Calculated properties

Formula; Space group; System; Method; Remark; Result
O4 Sn1 Sr2; Cmce; lutetium-for-strontium substitution, sublattice concentration 1/8; r2SCAN+D3(BJ); -; substitution energy 0.8 eV
CsCl-type IrAl; -; antimony-for-aluminum substitution, sublattice concentration 1/16; DFT (LDA); -; density of states within about 0.4 eV of the Fermi level 0.553 states/eV per atom
(010)-oriented Ge4 Ni1 Pt5 surface; Amm2; d_slab = 3.5 Å; DFT-HSE06; -; calculated smallest direct gap 0.352 eV
Ba3 O9 Sc1 Ti2; P3̄m1; neutral nitrogen interstitial defect, 30 atoms per supercell, pure elements as reference; DFT-HSE06; doubtful: it includes the strain energy of another functional's geometry; formation energy 0.5 eV
Ti4CuSi4; C2/m; (010) surface, 3.6 Å film; DFT-HSE06; doubtful: it includes the strain energy of another functional's geometry; surface energy 2.4 J/m²
(110)-oriented Ir1 Pt4 Sc5 surface; P4/mmm; d_slab = 9.3 Å; DFT-PBEsol; -; density of states within about 0.2 eV of the Fermi level 0.458 states/eV per atom
Bi1 In1 S1; -; sheet; DFT-HSE06; -; ionization potential 5.1 eV
MgScRhPd; F-43m; -; vdW-DF3-opt1; doubtful: it includes the strain energy of another functional's geometry; formation energy -0.8 eV per atom